DFT results

Calculations on Ba3ZnTiWO9 [P6_3mc, hexagonal] with r2SCAN yield a maximum thickness-shear-mode (TSM) coupling coefficient k² of 1.0 %, a maximum e31,f of 0.38 C m⁻² and a maximum harvesting FOM (e31,f)²/(ε_0ε_r) of 0.71 GPa.
With r²SCAN+rVV10, we obtain for ThPo2Br2 [C2/m, monoclinic] a mean vibrational wavenumber of the Th sublattice of 92 1/cm, a mean vibrational wavenumber of the Po sublattice of 71 1/cm and a mean vibrational wavenumber of the Br sublattice of 105 1/cm.
Calculations on Ti2AlN MAX phase with r2SCAN yield an a-axis resistivity at 300 K of 16 μΩ cm and a c-axis resistivity at 300 K of 24 μΩ cm. In the lab, it shows a resistivity of 34.3 μΩ cm (211 MAX phase, 300 K, sample b, residual resistivity ratio 2.8) and a resistivity of 25 μΩ cm (ceramic).
Calculations on free carriers (electrons) in indium(III) telluride (In2Te3) [Imm2, orthorhombic] with r²SCAN + spin-orbit coupling (remark: The undoped crystal's own electrons and holes change the coefficient by 10 μV/K or more up to 10¹⁹ per cm³ at 900 K, and the second set's often at heavier doping and lower temperature too. Those values hang on the gap, and on giving electrons and holes the same relaxation time. r2SCAN usually makes a gap too narrow. HSE06 gives these bands a gap of 0.86 eV) yield a maximum S²σ/τ at 300 K for abs(S) ≥ 100 μV/K of 10 ×10¹⁰ W/(m K² s).
With r²SCAN+rVV10, we obtain for C12H6N2O4Pb [Pmn2_1, orthorhombic] (remark: without LO-TO splitting) a highest-frequency Γ mode without LO–TO splitting of 3231 1/cm.
Calculations on electrons in HgCd2O3 [R-3m] with HSE06 + spin-orbit coupling yield a S at carrier concentration 1e+18 cm⁻³ and T = 600 K of -394 μV K⁻¹, a S at carrier concentration 1e+19 cm⁻³ and T = 600 K of -205 μV K⁻¹ and a S at carrier concentration 1e+20 cm⁻³ and T = 600 K of -67 μV K⁻¹.
Calculations on Tm2Cu(SO4)2(TeO3)2 [P-1, triclinic] (300 K) with r2SCAN yield a lattice thermal conductivity of 2.1 W m⁻¹ K⁻¹, an isotopically pure lattice thermal conductivity of 2.1 W m⁻¹ K⁻¹, a polycrystalline lattice thermal conductivity (100 nm grain size) of 1.7 W m⁻¹ K⁻¹, a phonon thermal diffusivity Dph of 0.92 mm²/s, an isochoric heat capacity Cv of 2.26 MJ/(m³ K) and an anharmonic linewidth/frequency (heat-capacity-weighted, %) of 2.6.
Calculations on InAsS3 [Pnma, orthorhombic] with r²SCAN+rVV10 yield a mean atomic volume of 23.1 Å³ per atom.
Calculations on KRhF6 [R-3, rhombohedral] with r2SCAN yield a mean vibrational wavenumber of the K sublattice of 99 1/cm, a mean vibrational wavenumber of the Rh sublattice of 285 1/cm and a mean vibrational wavenumber of the F sublattice of 299 1/cm.
With r²SCAN + spin-orbit coupling, we obtain for electrons in Ba(N3)Cl [P21/m] a peak relaxation-time-normalized power factor at 300 K of 4.8 ×10¹⁰ W/(m K² s), a peak relaxation-time-normalized power factor at 600 K of 12 ×10¹⁰ W/(m K² s) and a peak relaxation-time-normalized power factor at 900 K of 19 ×10¹⁰ W/(m K² s).
With HSE06 + spin-orbit coupling, we obtain for holes in Ba2CaGa2As4 [C2/m, monoclinic] a S at carrier concentration 1e+18 cm⁻³ and T = 600 K of 224 μV K⁻¹, a S at carrier concentration 1e+19 cm⁻³ and T = 600 K of 457 μV K⁻¹, a S at carrier concentration 1e+20 cm⁻³ and T = 600 K of 272 μV K⁻¹ and a S at carrier concentration 1e+21 cm⁻³ and T = 600 K of 92 μV K⁻¹.
Calculations on holes in potassium lanthanum sulfide (KLaS2) [R-3m, rhombohedral] with r²SCAN + spin-orbit coupling yield a S at carrier concentration 1e+18 cm⁻³ and T = 900 K of 868 μV K⁻¹, a S at carrier concentration 1e+19 cm⁻³ and T = 900 K of 669 μV K⁻¹, a S at carrier concentration 1e+20 cm⁻³ and T = 900 K of 472 μV K⁻¹ and a S at carrier concentration 1e+21 cm⁻³ and T = 900 K of 280 μV K⁻¹.
With r²SCAN + spin-orbit coupling, we obtain for free carriers (electrons) in SrYAgTe2Se [Cmcm, orthorhombic] (remark: The undoped crystal's own electrons and holes change the coefficient by 10 μV/K or more up to 10¹⁸ per cm³ at 900 K, and the second set's often at heavier doping and lower temperature too. Those values hang on the gap, and on giving electrons and holes the same relaxation time. r2SCAN usually makes a gap too narrow. HSE06 gives these bands a gap of 1.37 eV) a S at carrier concentration 1e+18 cm⁻³ and T = 600 K of -532 μV K⁻¹, a S at carrier concentration 1e+19 cm⁻³ and T = 600 K of -336 μV K⁻¹, a S at carrier concentration 1e+20 cm⁻³ and T = 600 K of -159 μV K⁻¹ and a S at carrier concentration 1e+21 cm⁻³ and T = 600 K of -54 μV K⁻¹.
With r²SCAN+rVV10, we obtain for AlH2P3O10·2H2O [P2/c] a pressure coefficient dω/dp of the highest optical phonon of -21.4 cm-1/GPa, a Grüneisen parameter of the highest-frequency mode of -0.20 and a bulk modulus (K) of 34 GPa.
With r2SCAN, we obtain for Ba2SrO3 [Fddd, orthorhombic] a mean vibrational wavenumber of the Ba sublattice of 98 1/cm, a mean vibrational wavenumber of the Sr sublattice of 130 1/cm and a mean vibrational wavenumber of the O sublattice of 248 1/cm.
With r²SCAN and HSE06, we obtain for AgB2O4 [I-42d, tetragonal] an electronic part of the relative permittivity (εel) of 4.04, an ionic contribution to the dielectric constant of 3.22, a refractive index (RI) of 2.01, a birefringence of 0.070, a sub-bandgap reflectance of 0.113 and an electronic polarisability of 8.28 Å³ per formula unit.
With r²SCAN+rVV10, we obtain for WMo3Se4S4 [P3m1, trigonal] (600 K) a third-order anharmonic force in classically sampled thermal configurations as a percent of the harmonic force of 17, a four-phonon percentage of the total scattering rate of heat-carrying phonons of 4 and a coherence contribution to lattice thermal conductivity in percent of 0.00.
With r2SCAN, we obtain for calcium diantimonide (CaSb2) [P2_1/m, monoclinic] an intrinsic resistivity at 300 K of 170.0 μΩ cm.
With r2SCAN, we obtain for thiospinel Co2MnS4 (300 K) a median phonon mean free path for heat conduction of 120 nm, a median heat-carrier speed of 3.2 km s⁻¹ and a median phonon lifetime (heat-carrying modes) of 34 ps.
With HSE06 + spin-orbit coupling, we obtain for holes in CaMg5Se6 [C2/m, monoclinic] a S at carrier concentration 1e+18 cm⁻³ and T = 300 K of 532 μV K⁻¹, a S at carrier concentration 1e+19 cm⁻³ and T = 300 K of 337 μV K⁻¹, a S at carrier concentration 1e+20 cm⁻³ and T = 300 K of 158 μV K⁻¹ and a S at carrier concentration 1e+21 cm⁻³ and T = 300 K of 48 μV K⁻¹.
With r2SCAN, we obtain for scandium digermanide (ScGe2) [Cmcm, orthorhombic] a Drude plasma frequency of 5.6 eV, a root-mean-square Fermi velocity of 0.77 ×10⁶ m/s, an electron–phonon coupling-weighted log-average phonon energy ħω_log of 17 meV, an α²F(ω)/ω-weighted RMS phonon energy of 19 meV, a λ⟨ω²⟩ of 190 meV² and a phonon energy at which the cumulative electron-phonon coupling λ(ω) reaches half its total of 17 meV.
Calculations on gold monosulfide (AuS) [C2/m, monoclinic] (600 K) with r²SCAN+rVV10 yield an upper cut-off frequency enclosing 50% of the integrated spectral thermal conductivity κ(ω) for 100 nm grains of 93 1/cm and an upper cut-off frequency enclosing 90% of the integrated spectral thermal conductivity κ(ω) for 100 nm grains of 140 1/cm.
With HSE06 + spin-orbit coupling, we obtain for holes in Zn3InGaO6 [R3m] a S at carrier concentration 1e+18 cm⁻³ and T = 300 K of 638 μV K⁻¹, a S at carrier concentration 1e+19 cm⁻³ and T = 300 K of 440 μV K⁻¹, a S at carrier concentration 1e+20 cm⁻³ and T = 300 K of 242 μV K⁻¹ and a S at carrier concentration 1e+21 cm⁻³ and T = 300 K of 63 μV K⁻¹.
Calculations on Zn3BeS4 [P-43m, cubic] with r2SCAN (remark: signs depend on the cell's orientation) yield a piezoelectric constant e14 of 0.06 C m⁻².